Simulation summary

Q: What does LAK ΔSCF on r²SCAN geometries give for the mean line of the regular Ru atoms inside the electrode in a stack of amorphous SiO2 between Ru(0001) electrodes with 1.1 more O per nm² (remark: one small model of the interface)?
A: The difference of the Ru 3d binding energy from that of gaseous RuO4 (the solid's counted from the Fermi level, and the gas's from the vacuum level) is -15.22 eV.